low-density a-InGaZnO$_{4}$ model with ρ = 5.24 g·cm⁻³, O atom (bonded to 3 In; 3.27 Å from the defect) at an O vacancy holding one H (charge -1; as H on metal; the missing O was bonded to 1 In, 1 Ga and 1 Zn; nearest metals Zn at 1.5 Å, Ga at 1.9 Å, In at 2.2 Å, Zn at 2.7 Å and In at 3.1 Å); DFT-r2SCAN (remark: not checked against measurements; a learned potential made the glass; metals trap two of the electrons, and in HSE06 such forms are almost never as stable as charge +1; without the cell's charged background, about 0.2 eV higher per unit of positive charge; with the core hole its sign may differ); O 1s BE shift (initial state only) vs. mean O BE of the defect-free film: -0.76 eV; change in the atom's initial-state O 1s binding energy on introducing the defect: -0.01 eV